First-principles data

A Ga atom (bonded to 5 O; to 4 O without the defect; 3.13 Å from the defect) at interstitial H (charge +1; as a hydroxyl; nearest metals Ga at 2.4 Å, Ga at 2.5 Å, Zn at 2.7 Å, Ga at 3.0 Å and Ga at 3.1 Å) in amorphous InGaZnO4 was studied in r2SCAN (remark: such values missed their lab check; a learned potential made the glass), where its ⁷¹Ga QCC (C_Q) equals 8.5 MHz and its quadrupolar asymmetry equals 0.13.